Calculated properties

quartz (SiO2) (P3_221, trigonal), Na_i defect, charge 0, spin 1/2, about C1 symmetry, nucleus: Na with 6 O at 2.18 to 2.42 Å, part of the defect, 2.71 Å from the atom with the most spin by HSE06 hybrid DFT (remark: this charge is never the stable one) -> sodium-23 electric quadrupole coupling constant eQV_zz/h -4.12 MHz, electric field gradient asymmetry parameter 0.39, spin-up minus spin-down electron count in the atom's Voronoi cell 0.003 electrons, integrated s spin density inside the atomic PAW sphere 0.001 electrons
baddeleyite-type HfO2, Na_Hf defect, charge -2, spin 1/2, about C1 symmetry, nucleus: Na with 7 O at 2.20 to 2.45 Å, part of the defect, 2.36 Å from the atom with the most spin by DD-PBE0 on HSE06 geometries (remark: this charge is never the stable one) -> sodium-23 electric quadrupole coupling constant eQV_zz/h 3.69 MHz, spin-up minus spin-down electron count in the atom's Voronoi cell 0.010 electrons